First-principles data

formula  system  functional  remark  result
a-Ga-Zn-O (cation ratio Ga:Zn = 1:5)  O atom (bonded to 4 Zn at 1.95 to 2.03 Å) (the higher in coupling of 2 such), melt-quench model no. 7, without defects  LAK on r2SCAN geometries  such values missed their lab check; a learned potential made the glass  C_Q (e²qQ/h) of ¹⁷O 2.75 MHz
a-In-Ga-O (cation ratio In:Ga = 1:2)  O atom (bonded to 1 In and 2 Ga; 2.61 Å from the defect) at an O vacancy holding one H (charge +1; as H on metal; the missing O was bonded to 1 In and 3 Ga; nearest metals Ga at 1.9 Å, Ga at 1.9 Å, Ga at 2.4 Å, In at 2.7 Å and Ga at 3.2 Å)  LAK on r2SCAN geometries  such values missed their lab check; a learned potential made the glass  C_Q (e²qQ/h) of ¹⁷O 5.28 MHz
a-Ga-Zn-O (cation ratio Ga:Zn = 1:2)  O atom (bonded to 4 Zn; 2.90 Å from the defect) at an O vacancy with one H 2.6 Å away (charge -1; as H on metal; the missing O was bonded to 4 Zn; the metals nearest to the vacant site are Zn at 1.5 Å, Zn at 1.6 Å, Zn at 1.8 Å, Zn at 2.1 Å and Zn at 3.5 Å)  LAK on r2SCAN geometries  such values missed their lab check; a learned potential made the glass; metals trap two of the electrons, and in HSE06 such forms are almost never as stable as charge +1  C_Q (e²qQ/h) of ¹⁷O 1.75 MHz
amorphous In-Ga oxide (In:Ga = 1:5)  O atom (bonded to 3 Ga at 1.84 to 1.91 Å), defect-free, quenched sample 5  LAK on r2SCAN geometries  such values missed their lab check; a learned potential made the glass  C_Q (e²qQ/h) of ¹⁷O 3.46 MHz
amorphous In-Ga-Zn oxide (In:Ga:Zn = 1:3:6)  O atom (bonded to 2 Ga and 1 Zn; 2.99 Å from the defect) at an O vacancy (charge +2; the missing O was bonded to 1 Ga and 2 Zn; nearest metals Zn at 2.3 Å, Zn at 2.4 Å, Zn at 2.9 Å, Ga at 3.0 Å and Ga at 3.1 Å)  HSE06 on r2SCAN geometries  such values missed their lab check; a learned potential made the glass; includes a lasting rearrangement of the glass  C_Q (e²qQ/h) of ¹⁷O 4.83 MHz
amorphous Ga-Zn oxide (Ga:Zn = 2:1)  O atom (bonded to 2 Ga and 1 Zn; 3.54 Å from the defect) at interstitial H (charge +1; as a hydroxyl; nearest metals Zn at 2.3 Å, Ga at 2.4 Å, Zn at 2.5 Å, Ga at 2.7 Å and Ga at 3.2 Å)  HSE06 on r2SCAN geometries  such values missed their lab check; a learned potential made the glass; includes a lasting rearrangement of the glass  C_Q (e²qQ/h) of ¹⁷O 6.07 MHz
amorphous indium gallium zinc oxide with an atomic ratio of In:Ga:Zn = 3:1:1  O atom (bonded to 3 In and 1 Ga; 2.51 Å from the defect) at interstitial H (charge -1; as a hydroxyl; nearest metals Ga at 2.4 Å, Ga at 2.4 Å, In at 3.0 Å, In at 3.0 Å and Zn at 3.3 Å)  DFT (r2SCAN)  such values missed their lab check; a learned potential made the glass; metals trap two of the electrons, and in HSE06 such forms are almost never as stable as charge +1; includes a lasting rearrangement of the glass  C_Q (e²qQ/h) of ¹⁷O -2.74 MHz; EFG asymmetry parameter η 0.86
a-Ga-Zn-O (cation ratio Ga:Zn = 5:1)  O atom (bonded to 2 Ga and 1 Zn; 3.78 Å from the defect) at an O vacancy (charge 0; the missing O was bonded to 2 Ga and 1 Zn; nearest metals Ga at 1.3 Å, Zn at 1.8 Å, Ga at 2.4 Å, Ga at 2.9 Å and Zn at 3.5 Å)  DFT (r2SCAN)  such values missed their lab check; a learned potential made the glass  C_Q (e²qQ/h) of ¹⁷O 5.22 MHz; EFG asymmetry parameter η 0.37
a-In-Zn-O (cation ratio In:Zn = 1:5)  O atom (of a hydroxyl; neighbours Zn at 2.03 Å (which has 4 O), Zn at 2.04 Å (4 O), In at 2.42 Å (6 O); H at 1.001 Å; 1.0 Å from the defect) at interstitial H (charge -1; as a hydroxyl; nearest metals Zn at 2.4 Å, Zn at 2.4 Å, In at 2.6 Å, Zn at 2.7 Å and In at 2.9 Å)  HSE06 on r2SCAN geometries  such values missed their lab check; a learned potential made the glass; it may ionize in a larger cell; metals trap two of the electrons, and in HSE06 such forms are almost never as stable as charge +1  C_Q (e²qQ/h) of ¹⁷O -3.57 MHz; EFG asymmetry parameter η 0.41
amorphous indium gallium zinc oxide with an atomic ratio of In:Ga:Zn = 1:3:2  O atom (bonded to 1 In and 2 Ga; 3.98 Å from the defect) at interstitial H (charge -1; as a hydroxyl; nearest metals Zn at 2.4 Å, Zn at 2.4 Å, Zn at 2.4 Å, Ga at 2.6 Å and In at 2.7 Å)  HSE06 on r2SCAN geometries  such values missed their lab check; a learned potential made the glass; metals trap two of the electrons, and in HSE06 such forms are almost never as stable as charge +1; includes a lasting rearrangement of the glass  C_Q (e²qQ/h) of ¹⁷O 5.12 MHz
amorphous In-Ga-Zn oxide (In:Ga:Zn = 4:1:1)  O atom (bonded to 3 In and 1 Ga; 2.57 Å from the defect) at interstitial H (charge -1; as H on metal; nearest metals In at 1.9 Å, In at 2.0 Å, In at 2.7 Å, In at 2.9 Å and In at 3.5 Å)  HSE06 on r2SCAN geometries  such values missed their lab check; a learned potential made the glass; usually not the lowest form at this charge  C_Q (e²qQ/h) of ¹⁷O -2.82 MHz
amorphous indium gallium zinc oxide with an atomic ratio of In:Ga:Zn = 2:1:2  O atom (bonded to 2 In and 1 Zn; 2.76 Å from the defect) at an O vacancy holding two H (charge +2; as one H on metal and a hydroxyl; the missing O was bonded to 1 In, 1 Ga and 1 Zn; nearest metals Ga at 1.7 Å, In at 2.3 Å, Zn at 2.4 Å, In at 3.3 Å and Zn at 3.4 Å)  HSE06 on r2SCAN geometries  such values missed their lab check; a learned potential made the glass  C_Q (e²qQ/h) of ¹⁷O 5.53 MHz
a-Ga2O3  O atom (bonded to 3 Ga; 3.93 Å from the defect) at an O vacancy holding two H (charge +2; as one H on metal and a hydroxyl; the missing O was bonded to 3 Ga; nearest metals Ga at 1.7 Å, Ga at 2.1 Å, Ga at 2.9 Å, Ga at 3.3 Å and Ga at 3.4 Å)  HSE06 on r2SCAN geometries  such values missed their lab check; a learned potential made the glass  C_Q (e²qQ/h) of ¹⁷O 5.93 MHz
amorphous indium gallium zinc oxide with an atomic ratio of In:Ga:Zn = 3:2:1  O atom (bonded to 2 In and 2 Ga; 3.59 Å from the defect) at an O vacancy (charge 0; the missing O was bonded to 1 In and 2 Ga; nearest metals In at 1.7 Å, Ga at 1.8 Å, Ga at 2.6 Å, Ga at 3.1 Å and In at 3.8 Å)  LAK on r2SCAN geometries  such values missed their lab check; a learned potential made the glass  C_Q (e²qQ/h) of ¹⁷O 2.22 MHz
a-In-Ga-O (cation ratio In:Ga = 3:1)  O atom (bonded to 3 In and 1 Ga at 1.97 to 2.34 Å), melt-quench model no. 8, without defects  r2SCAN with semicore states  such values missed their lab check; a learned potential made the glass; the sign means little, as η is near 1  C_Q (e²qQ/h) of ¹⁷O 2.02 MHz
amorphous In-Ga-Zn oxide (In:Ga:Zn = 5:1:6)  O atom (bonded to 1 In and 2 Zn; 2.74 Å from the defect) at an O vacancy holding one H (charge -1; as H on metal; the missing O was bonded to 4 In; nearest metals In at 1.5 Å, In at 2.1 Å, In at 2.2 Å, In at 2.5 Å and Zn at 3.7 Å)  LAK on r2SCAN geometries  such values missed their lab check; a learned potential made the glass; it may ionize in a larger cell; metals trap two of the electrons, and in HSE06 such forms are almost never as stable as charge +1  C_Q (e²qQ/h) of ¹⁷O -5.82 MHz
a-In-Ga-O (cation ratio In:Ga = 2:1)  O atom (bonded to 3 In; 3.64 Å from the defect) at an O vacancy (charge 0; the missing O was bonded to 2 In and 1 Ga; nearest metals In at 1.7 Å, In at 1.9 Å, Ga at 2.0 Å, In at 3.6 Å and In at 3.8 Å)  LAK on r2SCAN geometries  such values missed their lab check; a learned potential made the glass  C_Q (e²qQ/h) of ¹⁷O 4.90 MHz
amorphous In-Ga-Zn oxide (In:Ga:Zn = 1:2:1)  O atom (bonded to 1 In, 1 Ga and 1 Zn; 2.87 Å from the defect) at interstitial H (charge -1; as H on metal; nearest metals Zn at 1.7 Å, Ga at 1.9 Å, Zn at 2.4 Å, Ga at 2.5 Å and In at 3.4 Å)  DFT (r2SCAN)  such values missed their lab check; a learned potential made the glass; usually not the lowest form at this charge  C_Q (e²qQ/h) of ¹⁷O 3.89 MHz; EFG asymmetry parameter η 0.89
amorphous In-Ga-Zn oxide (In:Ga:Zn = 10:1:1)  O atom (of a hydroxyl; neighbours Zn at 2.00 Å (which has 5 O), In at 2.26 Å (6 O), In at 2.33 Å (6 O); H at 0.979 Å; 0.98 Å from the defect) at an O vacancy holding two H (charge +2; as one H on metal and a hydroxyl; the missing O was bonded to 3 In and 1 Ga; nearest metals Ga at 1.8 Å, In at 2.2 Å, In at 2.5 Å, In at 2.8 Å and In at 3.6 Å)  HSE06 on r2SCAN geometries  such values missed their lab check; a learned potential made the glass; includes a lasting rearrangement of the glass  C_Q (e²qQ/h) of ¹⁷O -6.55 MHz; EFG asymmetry parameter η 0.06
amorphous indium gallium zinc oxide with an atomic ratio of In:Ga:Zn = 2:1:1  O atom (bonded to 3 In and 1 Ga; 3.00 Å from the defect) at an O vacancy holding one H (charge -1; as H on metal; the missing O was bonded to 1 In, 2 Ga and 1 Zn; nearest metals Ga at 1.6 Å, Ga at 1.6 Å, Zn at 2.1 Å, In at 2.1 Å and In at 3.7 Å)  LAK on r2SCAN geometries  such values missed their lab check; a learned potential made the glass; it may ionize in a larger cell; metals trap two of the electrons, and in HSE06 such forms are almost never as stable as charge +1  C_Q (e²qQ/h) of ¹⁷O -1.40 MHz
a-In2O3  O atom (of a hydroxyl; neighbours In at 2.15 Å (which has 5 O), In at 2.17 Å (5 O), In at 2.52 Å (6 O); H at 0.989 Å; 0.99 Å from the defect) at an O vacancy holding two H (charge +2; as one H on metal and a hydroxyl; the missing O was bonded to 4 In; nearest metals In at 2.0 Å, In at 2.3 Å, In at 2.4 Å, In at 2.9 Å and In at 4.0 Å)  LAK on r2SCAN geometries  such values missed their lab check; a learned potential made the glass; the sign means little, as η is near 1  C_Q (e²qQ/h) of ¹⁷O 4.56 MHz; EFG asymmetry parameter η 0.97
amorphous indium gallium zinc oxide with an atomic ratio of In:Ga:Zn = 1:1:4  O atom (bonded to 1 In and 3 Zn at 1.92 to 2.30 Å), melt-quench model no. 5, without defects  LAK on r2SCAN geometries  such values missed their lab check; a learned potential made the glass  C_Q (e²qQ/h) of ¹⁷O -1.86 MHz
amorphous In-Zn oxide (In:Zn = 5:1)  O atom (bonded to 4 In at 2.18 to 2.30 Å), defect-free, quenched sample 6  r2SCAN with semicore states  such values missed their lab check; a learned potential made the glass  C_Q (e²qQ/h) of ¹⁷O 1.77 MHz
amorphous indium gallium zinc oxide with an atomic ratio of In:Ga:Zn = 1:4:1  O atom (bonded to 1 In and 2 Ga at 1.87 to 2.18 Å), melt-quench model no. 5, without defects  r2SCAN with semicore states  such values missed their lab check; a learned potential made the glass  C_Q (e²qQ/h) of ¹⁷O 5.65 MHz